Calculations on Ni solute in NbSi2 (#180) (chemical potentials bounded by the elemental phases or spontaneous vacancy formation, competing compounds not considered) with PBEsol on r2SCAN geometries (remark: the same calculation in r2SCAN missed its lab check; this route is in doubt) yield an equilibrium activation energy of diffusion by Nb vacancies, from its most stable site (Nb-rich) of 10.52 eV and an equilibrium activation energy of diffusion by Nb vacancies, from its most stable site (Si-rich) of 6.31 eV.